First-principles data

[r2SCAN+rVV10] trigonal Sc3Cd2In (P-3m1, trigonal): atomic volume = 21.7 Å3/atom
[the study of doping limits (r2SCAN+rVV10, against HSE06's band edges)] monoclinic Ag2HgGeTe3Se (Cm, monoclinic): CBM energy minus n-type Fermi-level pinning energy = 0.07 eV, p-type doping limit relative to the valence band maximum = 0.06 eV, lower of the n-type and p-type doping limits = 0.06 eV
[DFT (r2SCAN)] orthorhombic Li2UO4 (Pnma, orthorhombic): ΔE_f = -2.92 eV/atom; vs experiment: formation enthalpy -463.31 kcal/mol (α, 298 K, solution-reaction calorimetry)
[DFT (r2SCAN)] K2AgNbS4 (Fddd): computed minimum direct band gap = 2.43 eV
[DFT (r2SCAN)] hexagonal WRu7 (P-6m2, hexagonal): proportion of the equilibrium crystal habit covered by {0001} faces = 13.8 %
[r2SCAN+rVV10] La4AsTe3 (Cmmm): elongation of the equilibrium crystal shape = 1.01, flatness of the crystal's equilibrium form = 1.011, percentage area of the main crystallographic form in the equilibrium habit = 67 %, weighted surface energy of the Wulff shape = 0.66 J/m^2, E_f of a 5 nm nanoparticle = -1.674 eV/atom, degree of sphericity of the equilibrium crystal habit = 0.81
[DFT (r2SCAN)] Sc4TiN5 (C2/m), neutral N vacancy: vacancy-induced change in total magnetic moment = 0.00 μB
[hybrid DFT (HSE06)] rhombohedral NaSr3RuO6 (R-3c, rhombohedral): computed minimum direct band gap = 2.93 eV, computed fundamental gap including spin–orbit effects = 2.84 eV